DFT results

Formula; System; Theory; Remark; ⁶⁷Zn Fermi contact coupling constant [MHz]; ⁶⁷Zn hyperfine tensor eigenvalue closest to zero [MHz]; Zinc-67 principal hyperfine parameter A of intermediate magnitude [MHz]; Largest-magnitude principal value of the ⁶⁷Zn hyperfine tensor [MHz]
amorphous In-Ga-Zn oxide (In:Ga:Zn = 1:1:4); "Zn atom (neighbours O at 1.92, 2.02 and 2.14 Å; H at 1.60 Å; nearest metal Zn at 2.99 Å; 1.6 Å from the defect) at an O vacancy holding one H (charge 0; as H on metal; the missing O was bonded to 1 Ga and 2 Zn; nearest metals Zn at 1.7 Å, Ga at 1.8 Å, Zn at 2.1 Å, Zn at 3.1 Å and Zn at 3.2 Å)"; LAK on r2SCAN geometries; "not checked against measurements; a learned potential made the glass; it may ionize in a larger cell; the isotropic part lacks core polarization; this form is never the stable one in HSE06"; 39.8; 35.8; 37.3; 46.4
a-InZnO (In:Zn = 2:1); "Zn atom (neighbours O at 1.87, 1.94 and 2.00 Å; nearest metal In at 2.96 Å; 2.36 Å from the defect) at an O vacancy with one H 2.7 Å away (charge 0; as H on metal; the missing O was bonded to 3 In; the metals nearest to the vacant site are In at 1.7 Å, Zn at 2.4 Å, In at 2.5 Å, Zn at 2.5 Å and Zn at 3.2 Å)"; DFT (r2SCAN); "not checked against measurements; a learned potential made the glass; the structure isn't a minimum in HSE06; it may ionize in a larger cell; the isotropic part lacks core polarization; this form is never the stable one in HSE06"; -13.5; -6.8; -14.2; -19.5
amorphous In-Ga-Zn oxide (In:Ga:Zn = 3:1:1); "Zn atom (neighbours O at 1.93, 2.06, 2.07 and 2.08 Å; nearest metal In at 3.06 Å; 3.12 Å from the defect) at an O vacancy holding one H (charge 0; as H on metal; the missing O was bonded to 2 In and 2 Zn; nearest metals Zn at 1.9 Å, In at 2.3 Å, In at 2.3 Å, Zn at 2.5 Å and Zn at 3.1 Å)"; DFT (r2SCAN); "not checked against measurements; a learned potential made the glass; it may ionize in a larger cell; the isotropic part lacks core polarization; this form is never the stable one in HSE06"; 83.6; 79.7; 81.3; 89.8
a-GaZnO (Ga:Zn = 1:1); "Zn atom (neighbours O at 1.90, 1.95 and 2.05 Å; nearest metal Zn at 2.85 Å; 2.08 Å from the defect) with the most spin in its sphere at an O vacancy holding one H (charge 0; as H on metal; the missing O was bonded to 1 Ga and 2 Zn; nearest metals Ga at 1.7 Å, Zn at 2.0 Å, Zn at 2.1 Å, Ga at 2.9 Å and Zn at 3.3 Å)"; DFT (r2SCAN); "not checked against measurements; a learned potential made the glass; it may ionize in a larger cell; the isotropic part lacks core polarization; this form is never the stable one in HSE06"; 529; 517; 519; 552
a-GaZnO (Ga:Zn = 1:5); "Zn atom (neighbours O at 1.96, 2.00 and 2.09 Å; nearest metal Zn at 2.75 Å; 2.11 Å from the defect) with the most spin in its sphere at an O vacancy holding one H (charge 0; as H on metal; the missing O was bonded to 4 Zn; nearest metals Zn at 2.0 Å, Zn at 2.0 Å, Zn at 2.1 Å, Zn at 2.3 Å and Zn at 3.5 Å)"; HSE06 on r2SCAN geometries; "not checked against measurements; a learned potential made the glass; it may ionize in a larger cell; the isotropic part lacks core polarization; this form is never the stable one in HSE06"; 359; 347; 350; 380
amorphous In-Ga-Zn-O (In:Ga:Zn = 1:1:2); "Zn atom (neighbours O at 1.96 and 2.01 Å; H at 1.63 Å; nearest metal Zn at 2.64 Å; 1.63 Å from the defect) at an O vacancy with one H 2.1 Å away (charge 0; as H on metal; the missing O was bonded to 1 In, 1 Ga and 2 Zn; the metals nearest to the vacant site are Zn at 1.6 Å, Zn at 1.9 Å, In at 2.2 Å, Ga at 3.0 Å and Ga at 3.5 Å)"; LAK on r2SCAN geometries; "not checked against measurements; a learned potential made the glass; it may ionize in a larger cell; the isotropic part lacks core polarization; this form is never the stable one in HSE06"; 170; 157; 157; 195
amorphous InGaZnO4 of low density (5.53 g/cm³); "Zn atom (neighbours O at 2.00, 2.03, 2.07 and 2.19 Å; H at 1.78 Å; nearest metal Ga at 2.87 Å; 1.78 Å from the defect) at an O vacancy holding one H (charge 0; as H on metal; the missing O was bonded to 1 Ga and 2 Zn; nearest metals Zn at 1.6 Å, Zn at 1.8 Å, Ga at 2.2 Å, Zn at 3.3 Å and Ga at 3.3 Å)"; LAK on r2SCAN geometries; "not checked against measurements; a learned potential made the glass; the isotropic part lacks core polarization; this form is never the stable one in HSE06"; 40.5; 38.2; 38.8; 44.7
amorphous Ga-Zn oxide (Ga:Zn = 1:2); "Zn atom (neighbours O at 1.96, 2.07 and 2.09 Å; H at 1.82 Å; nearest metal Zn at 2.66 Å; 1.48 Å from the defect) at an O vacancy holding one H (charge 0; as H on metal; the missing O was bonded to 4 Zn; nearest metals Zn at 1.5 Å, Zn at 1.6 Å, Zn at 1.8 Å, Zn at 2.4 Å and Zn at 3.5 Å)"; HSE06 on r2SCAN geometries; "not checked against measurements; a learned potential made the glass; the isotropic part lacks core polarization; this form is never the stable one in HSE06"; 83.3; 72.2; 78.7; 99.0